According to r2SCAN with HSE06 band edges, Oᵢ in orthorhombic IMoO₆Rb in Pna2₁, #33 has a transition level ε(+1/+2) measured from the VBM of 1.42 eV, a transition level ε(+1/+2) measured down from the CBM of 2.34 eV, a transition level ε(0/+1) measured from the VBM of 1.70 eV, a transition level ε(0/+1) measured down from the CBM of 2.06 eV, a transition level ε(-2/0) measured from the VBM of 2.28 eV and a transition level ε(-2/0) measured down from the CBM of 1.47 eV. According to DD-RSH-CAM, Hᵢ in tetragonal Al₂AsP in P4̄m2, #115 has a transition level ε(-1/+1) measured from the VBM of 1.36 eV and a transition level ε(-1/+1) measured down from the CBM of 0.76 eV. At the HSE06 level, C(P) in tetragonal AlInP₂ in I4̄2d, #122 shows a transition level ε(-1/0) measured from the VBM of 0.05 eV and a transition level ε(-1/0) measured down from the CBM of 2.30 eV. At the r²SCAN level, the Mg(Ti)-Mg(Ti) associate in rutile O₂Ti in P4₂/mnm, #136 (remark: sensitive to the host's soft mode; the host may rearrange around Mg_Ti–Mg_Ti(0); Mg_Ti–Mg_Ti(-4) may not be converged) shows a transition level ε(-4/0) measured from the VBM of -0.13 eV. According to r2SCAN with HSE06 band edges, Si(Zn) in wurtzite-stannite Cu₂S₄SiZn has a transition level ε(+1/+2) measured from the VBM of 0.91 eV, a transition level ε(+1/+2) measured down from the CBM of 1.76 eV, a transition level ε(0/+1) measured from the VBM of 1.09 eV, a transition level ε(0/+1) measured down from the CBM of 1.57 eV, a transition level ε(-1/0) measured from the VBM of 2.29 eV and a transition level ε(-1/0) measured down from the CBM of 0.38 eV. According to r2SCAN+rVV10 with HSE06 band edges, Cu vacancy in Cu2Ga2Te3S in C2 has a transition level ε(-1/0) measured from the VBM of 0.04 eV and a transition level ε(-1/0) measured down from the CBM of 1.44 eV. According to r²SCAN, the La(Hf)-v(O) associate in monoclinic HfO₂ in P2₁/c, #14 has a transition level ε(+1/+2) measured from the VBM of -0.62 eV, a transition level ε(0/+1) measured from the VBM of 3.17 eV, a transition level ε(-1/0) measured from the VBM of 3.87 eV and a transition level ε(-2/-1) measured from the VBM of 4.64 eV. At the r2SCAN with HSE06 band edges level, Caᵢ in orthorhombic antiperovskite Ca₃OSi in Pnma, #62 (remark: further charges may be stable) shows a transition level ε(+1/+2) measured from the VBM of 0.60 eV, a transition level ε(+1/+2) measured down from the CBM of 0.01 eV, a transition level ε(0/+1) measured from the VBM of 0.61 eV and a transition level ε(0/+1) measured down from the CBM of 0.00 eV. According to DD-RSH-CAM, Ga on La's site in La2CuGaSe5 in Cmc21 (site 4a at 0 0.12 0) (remark: further charges may be stable) has a transition level ε(-1/0) measured from the VBM of 1.42 eV and a transition level ε(-1/0) measured down from the CBM of 0.19 eV. At the HSE06 level, the B(Si)-Mg(Si) associate in α-quartz O₂Si (remark: the host may rearrange around B_Si–Mg_Si(+2)) shows a transition level ε(0/+2) measured from the VBM of 0.10 eV and a transition level ε(0/+2) measured down from the CBM of 7.69 eV. According to DD-RSH-CAM, v(O) in monoclinic Lu₂O₁₁Ti₄ in C2/c, #15 (8f (0.13, 0.2, 0.95)) (remark: further charges may be stable) has a transition level ε(+1/+2) measured from the VBM of 4.40 eV, a transition level ε(+1/+2) measured down from the CBM of 1.61 eV, a transition level ε(0/+1) measured from the VBM of 4.67 eV and a transition level ε(0/+1) measured down from the CBM of 1.34 eV. According to r2SCAN with HSE06 band edges, Cl(O) in orthorhombic InO₄V (8f (0, 0.25, 0.05)) (remark: further charges may be stable) has a transition level ε(0/+1) measured from the VBM of 3.07 eV and a transition level ε(0/+1) measured down from the CBM of 1.64 eV. At the r²SCAN level, Li on Mg's site next to Na on Mg's site in MgO in Fm-3m shows a transition level ε(-1/0) measured from the VBM of 0.19 eV and a transition level ε(-2/-1) measured from the VBM of 0.60 eV. According to r2SCAN with HSE06 band edges, v(Si) in tetragonal FNa₅O₁₆Pr₄Si₄ in I4̄, #82 (remark: 4f levels left out) has a transition level ε(-1/0) measured from the VBM of 2.61 eV, a transition level ε(-1/0) measured down from the CBM of 3.63 eV, a transition level ε(-2/-1) measured from the VBM of 2.78 eV, a transition level ε(-2/-1) measured down from the CBM of 3.46 eV, a transition level ε(-4/-2) measured from the VBM of 3.34 eV and a transition level ε(-4/-2) measured down from the CBM of 2.90 eV. At the r2SCAN with HSE06 band edges level, Zn(Sr) in tetragonal FPSrZn in P4/nmm, #129 shows a transition level ε(-1/0) measured from the VBM of 1.06 eV, a transition level ε(-1/0) measured down from the CBM of 0.65 eV, a transition level ε(-2/-1) measured from the VBM of 1.39 eV and a transition level ε(-2/-1) measured down from the CBM of 0.32 eV. At the HSE06 level, C on N's site in Hf2N2S in Immm shows a transition level ε(-1/+3) measured from the VBM of 0.77 eV and a transition level ε(-1/+3) measured down from the CBM of 2.43 eV. At the DD-RSH-CAM level, Taᵢ in wolframite InO₄Ta (remark: further charges may be stable) shows a transition level ε(0/+1) measured from the VBM of 5.36 eV, a transition level ε(0/+1) measured down from the CBM of 1.15 eV, a transition level ε(-1/0) measured from the VBM of 6.26 eV and a transition level ε(-1/0) measured down from the CBM of 0.25 eV. According to r2SCAN with HSE06 band edges, N(Ge) in BaSi2-type BaGe₂ (4c position, (x, y, z) = (0.2, 0.25, 0.46)) has a transition level ε(-1/+1) measured from the VBM of 0.76 eV and a transition level ε(-1/+1) measured down from the CBM of 0.23 eV. According to DD-RSH-CAM, O vacancy in orthorhombic-I ZrO2 in Pbca (site 8c at 0.13 0.71 0.37) (remark: further charges may be stable) has a transition level ε(+1/+2) measured from the VBM of 4.37 eV, a transition level ε(+1/+2) measured down from the CBM of 1.92 eV, a transition level ε(0/+1) measured from the VBM of 4.83 eV and a transition level ε(0/+1) measured down from the CBM of 1.46 eV. According to r2SCAN with HSE06 band edges, S(P) in hexagonal CaGa₂P₂ in P6₃/mmc, #194 has a transition level ε(0/+1) measured from the VBM of 0.57 eV, a transition level ε(0/+1) measured down from the CBM of 0.19 eV, a transition level ε(-1/0) measured from the VBM of 0.72 eV and a transition level ε(-1/0) measured down from the CBM of 0.04 eV. According to r2SCAN with HSE06 band edges, V on Zn's site in ZnV2O6 in Pbcn (remark: further charges may be stable) has a transition level ε(+2/+3) measured from the VBM of 1.96 eV, a transition level ε(+2/+3) measured down from the CBM of 1.55 eV, a transition level ε(+1/+2) measured from the VBM of 2.23 eV, a transition level ε(+1/+2) measured down from the CBM of 1.28 eV, a transition level ε(0/+1) measured from the VBM of 2.59 eV and a transition level ε(0/+1) measured down from the CBM of 0.92 eV. At the r2SCAN with HSE06 band edges level, F(O) in hexagonal Mg₂O₈Ti₃ in P6₃mc, #186 (6c position, (x, y, z) = (0.16, 0.84, 0.27)) (remark: further charges may be stable) shows a transition level ε(0/+1) measured from the VBM of 3.56 eV and a transition level ε(0/+1) measured down from the CBM of 0.83 eV. According to r²SCAN, the Be(B)-N(B) associate in h-BN in P6₃/mmc, #194 has a transition level ε(0/+1) measured from the VBM of 1.12 eV and a transition level ε(-1/0) measured from the VBM of 2.71 eV. At the HSE06 level, As(Si) in orthorhombic B₁₂MgSi₂ in Pnma, #62 (4c position, (x, y, z) = (0.42, 0.25, 0.1)) shows a transition level ε(0/+1) measured from the VBM of 2.55 eV and a transition level ε(0/+1) measured down from the CBM of 0.09 eV.